First-principles data

When the BaMg2P2 (0001) surface [P-3m1] (terminated by a half-occupied layer of Ba, with P beneath, from the bulk band edges) is calculated with r2SCAN+rVV10 (remark: The ionisation energy lies outside the usual range, so it may be wrong), the ionization potential is 1.62 eV.